With DFT-r2SCAN, we obtain for an added ruthenium atom in amorphous SiO$_{2}$ with OH/Si = 1/6 (in the -1 charge state, mean over the most stable site of each cell) (remark: this method missed its lab check; the glass is a bond-switching model) a minimum interatomic distance to Ru of 1.56 Å.
Calculations on Ru_i in a-SiN:H ([H] = 20 at.%) (in the +1 charge state, mean over the most stable site of each cell) with DFT-r2SCAN (remark: this method missed its lab check; the glass is a bond-switching model) yield a minimum interatomic distance to Ru of 1.59 Å.